First-principles data

In4Li5 [P-3m1], after r2SCAN structural relaxation | r2SCAN with spin–orbit coupling | a-axis ρ₀λ figure of merit in the constant-mean-free-path approximation 24.3 ×10⁻¹⁶ Ω m² | ρ₀λ product along c (constant mean free path approximation) 25.3 ×10⁻¹⁶ Ω m² | product of bulk resistivity and electron mean free path ρ0λ (constant λ, conductivity averaged over directions) 24.7 ×10⁻¹⁶ Ω m²
B2 AgSc [Pm-3m], after r2SCAN structural relaxation | r2SCAN | Fermi velocity averaged over the Fermi surface 5.84 ×10⁵ m/s
GaN (wurtzite), Ca content 8.33% and Hf content 8.33% of cation sites, (0001) film, equibiaxial strain +2%, one SQS realization, cell contents Ga40Ca4Hf4N48 | r2SCAN+rVV10 (remark: this method missed its lab check) | ε∞ perpendicular to c 5.78 | electronic dielectric constant along [0001] 5.86
β-N4Si3, C(Si)-Ge(Si) complex, charge 0, atom: N with 1 C at 1.50 Å, 1 Si at 1.76 Å and 1 Ge at 1.84 Å, 1.5 Å from the defect | HSE06 ΔSCF on r2SCAN geometries (remark: such values missed their lab check) | N 1s core-level shift relative to the same site in the perfect crystal 0.59 eV | N 1s core-level binding energy shift relative to the average over N sites in the perfect crystal 0.29 eV
clean W(110), bis(tert-butylimido)bis(dimethylamido)molybdenum adsorbed on a full inhibitor layer of butanethiol (bound by BuSH → C4H9* + S* + ½ H2; 2.7 per nm²), 1.48 nm² of surface per supercell | r2SCAN+rVV10 (remark: not checked against measurements; the inhibitors move aside, over an unknown barrier) | energy of molecular adsorption, with negative values meaning bound -0.89 eV
the reaction HCl* → Cl* + H* on Si-terminated CoSi2(111) | rev-vdW-DF2 | dTS(Cl-H), breaking bond 1.49 Å | transition-state imaginary-mode wavenumber with immobile slab atoms, sign dropped 532 cm^-1 | Bader charge on the adsorbate in the transition state (net) -0.21 e | ZPE(TS) − ZPE(reactant state) -0.09 eV
pristine (100) surface of TiN, Mo(C6H6)2 adsorbed on a full inhibitor layer of bis(dimethylamino)dimethylsilane (bound by SiMe2(NMe2)2 → SiC4H12N* + C2H6N*; 1.1 per nm²), 1.78 nm² of surface per supercell | r2SCAN+rVV10 (remark: not checked against measurements; a structure isn't fully relaxed; its electronic state is in doubt) | energy of molecular adsorption, with negative values meaning bound -0.71 eV
rhombohedral MoS2, Ga(Mo) | r2SCAN+rVV10 (remark: the spin is unsure) | m_loc(Ga), q = -2, PAW-sphere projection 0.02 μ_B
gas-phase reaction SnMe3(OH) → SnMe3 + OH | a collision-limit estimate on PBE0-D3(BJ) (remark: not checked against measurements) | log10 of an upper bound on the high-pressure rate constant in s⁻¹ at 200 °C -25.2 | log10 of an upper bound on the high-pressure rate constant in s⁻¹ at 300 °C -17.8 | log10 of an upper bound on the high-pressure rate constant in s⁻¹ at 400 °C -12.6
the reactant complex of the gas-phase reaction Hf(CH3O)3Cp + Si(O)(OSiH3)2 → Hf(OSi(OSiH3)2(cyclo[CHCHCHCHCH]))(CH3O)3, singlet; second reactant: a molecular model of a silanone, which is an Si=O; surface modeled: silica | ωB97X-D3(BJ) | ΔS with respect to the free reactants at 298 K and 1 bar -221.6 J/(mol K) | r(Hf–O) for the extra bond linking the two reactants 2.23 Å | Mayer bond order (MBO) of the additional Hf–O bond linking the reactants 0.38 | overall charge on the first reactant's atoms by Hirshfeld (stockholder) partitioning 0.39 e
[Sc(NH3)(OH)(H2O)4]²⁺(aq), octahedral, S = 0 | ωB97M-V/SMD//B3LYP-D4 with no outer waters | Wiberg bond order of the Sc–NH3 bond 0.35 | Wiberg bond order of the Sc–hydroxide bond 1.01 | lowest Sc–H2O bond order (Wiberg) 0.29 | highest WBI among the Sc–H2O bonds 0.36
a-In–Ga–Zn–O with cation ratio In:Ga:Zn = 1:4:1, Ga atom (neighbours O at 1.89, 1.90 and 1.90 Å; H at 1.88 Å; nearest metal Zn at 3.00 Å; 1.66 Å from the defect) with the most spin in its sphere at an O vacancy holding one H (charge 0; as H on metal; the missing O was bonded to 2 Ga and 1 Zn; nearest metals Ga at 1.7 Å, Ga at 2.0 Å, Zn at 2.2 Å, Ga at 3.3 Å and Ga at 3.3 Å) | LAK on r2SCAN geometries (remark: a learned potential made the glass; it may ionize in a larger cell; this form is never the stable one in HSE06) | integrated s spin density within the atom's PAW sphere 0.129 electrons | p-projected spin density integrated over the atomic PAW sphere 0.073 electrons | on-site d spin population (PAW sphere) 0.003 electrons
HfO2 (amorphous, bare surface), MoO2Cl2 adsorbed, 1.19 nm² of surface per supercell | optB88-vdW//r2SCAN+rVV10 (remark: not checked against measurements; one patch of a glass that a learned potential made) | energy of molecular adsorption, with negative values meaning bound -2.80 eV
amorphous SiBCN (hydrogen content 8 at.%, cell composition Si28B24N54C8H10), one NH3 molecule, lowest-energy interstitial site of one cell, centre 1.83 Å from the nearest pristine host atom, shortest contact with the host N···Si 1.88 Å, static configuration | r2SCAN+rVV10 (remark: the glass is a bond-switching model; bonds of the glass change; for the intact gas, which may also react with the glass; counted from a lower form of the glass) | guest harm. vib. freq. (7th highest, glass fixed) 910 cm^-1 | guest harm. vib. freq. (8th highest, glass fixed) 800 cm^-1 | guest harm. vib. freq. (9th highest, glass fixed) 470 cm^-1 | guest harm. vib. freq. (10th highest, glass fixed) 380 cm^-1 | guest harm. vib. freq. (11th highest, glass fixed) 240 cm^-1 | guest harm. vib. freq. (12th highest, glass fixed) 170 cm^-1
Al5Mo [R-3c], Mo on Al's site, site of multiplicity 18 and symmetry .2 | RPBE + dilute-defect thermodynamics with r2SCAN vibrations (remark: not checked against measurements) | log10 of the equilibrium defect concentration per lattice site at 400 °C in the stoichiometric crystal -14.7 | log10 of the equilibrium defect concentration per lattice site at 400 °C with 0.2 at.% excess Al -18.2 | log10 of the equilibrium defect concentration per lattice site at 400 °C with 0.2 at.% excess Mo -2.9
am-InGaZnO4, O atom (bonded to 3 In and 1 Zn; 3.08 Å from the defect) at interstitial H (charge +1; as a hydroxyl; nearest metals Ga at 2.3 Å, Zn at 2.6 Å, In at 2.8 Å, In at 2.9 Å and In at 3.0 Å) | r2SCAN (remark: such values missed their lab check; a learned potential made the glass; includes a lasting rearrangement of the glass) | ¹⁷O C_Q -1.61 MHz | electric-field-gradient (EFG) asymmetry η 0.61
the Σ3 (77-5)/(-1 -1 11)[1-10] asymmetric tilt grain boundary in fcc Al | r2SCAN | site-to-nucleus distance of the largest interstitial site 2.13 Å
Mg3Ir [P63cm], r2SCAN structure | PBEsol + Boltzmann transport with a constant relaxation time (remark: the same calculation in r2SCAN missed its lab check on Hall coefficients for a constant mean free path; the mean Hall coefficient's sign depends on the scattering that is assumed) | ordinary RH at 295 K (H ∥ a, low-field limit, negative if electron-like) 0.814 ×10⁻¹⁰ m³/C | low-field ordinary RH (295 K, H ∥ c) 3.69 ×10⁻¹⁰ m³/C | ordinary ⟨RH⟩ (295 K, B → 0, orientation average) 1.77 ×10⁻¹⁰ m³/C
CaTiO3-based perovskite alloy with 1 Y on the Ca sublattice and 1 Al on the Ti sublattice per 8 formula units, single stress-free SQS, space group P1, pseudocubic axes a ≤ b ≤ c, single-domain response at 0 K and constant strain | r2SCAN+rVV10 with PBEsol's Born charges and ε∞ (remark: this method missed its lab check; the cell is polar, so this may be a frozen ferroelectric's response; r2SCAN+rVV10 overestimates undoped CaTiO3's permittivity) | smallest principal static dielectric constant εs,min 95.4 | intermediate principal value of the static permittivity tensor 118 | largest eigenvalue of the static dielectric tensor 146
amorphous SiO2 with 4.1 OH/nm², tricarbonyl(1,3-cyclohexadiene)ruthenium adsorbed on a full inhibitor layer of bis(dimethylamino)dimethylsilane (bound by SiMe2(NMe2)2 + H* → SiC4H12N* + C2H7N; 2.1 per nm²), 1.45 nm² of surface per supercell | transition-state theory on ωB97M-V//r2SCAN+rVV10 (remark: not checked against measurements; one patch of a glass that a learned potential made; the slab has a lower form; with estimated vibrations) | Arrhenius activation energy for molecular desorption (250 °C) 0.70 eV | common logarithm of k_des in s⁻¹ for the molecularly adsorbed species leaving intact at 150 °C 9.7 | common logarithm of k_des in s⁻¹ for the molecularly adsorbed species leaving intact at 250 °C 11.3 | common logarithm of k_des in s⁻¹ for the molecularly adsorbed species leaving intact at 350 °C 12.4
bare monoclinic ZrO2(-111), surface O atom (bonded to 3 Zr, and to Si of the adsorbate; 0.2 Å below the adsorbate-free surface's top heavy atom) beside reacted Si2Cl6 (split into Cl4Si2 (on O and Zr) and 2 × Cl (on Zr)), coverage 0.75 per nm² | r2SCAN on r2SCAN+rVV10 geometries (remark: other products may be lower) | Bader charge on O in the ground state -1.55 e | Q_Bader of O (final state, incl. core-hole charge) -0.93 e
CCHCHCHC* on Al/Sc-terminated Al3Sc(111) | rev-vdW-DF2 (remark: this method missed its lab check) | formation energy w.r.t. CH4(g) + H2(g) 6.02 eV
surface decomposition of SiCl3F* to SiCl3* + F* on the Si termination of tetragonal-phase WSi2(112) | RPBE//rev-vdW-DF2 (remark: a lower path, on which other bonds change too, may exist; only an estimate, as no saddle converged; the reactant is unbound in this method, so this means little) | energy barrier for the surface reaction from the adsorbed initial state 1.14 eV
Pd2Si [P-62m], N migration by the interstitial mechanism, in the fastest direction, along [001], under 1 bar each of NH3 and H2, as if the solution stayed dilute and no compound formed | r2SCAN + harmonic transition-state theory (remark: not checked against measurements; one saddle of the network is mostly a move of host atoms, with an assumed prefactor) | log₁₀ of the permeability Φ (atoms m⁻¹ s⁻¹) at 100 °C -26.6 | log₁₀ of the permeability Φ (atoms m⁻¹ s⁻¹) at 400 °C -4.3 | log₁₀ of the permeability Φ (atoms m⁻¹ s⁻¹) at 800 °C 6.2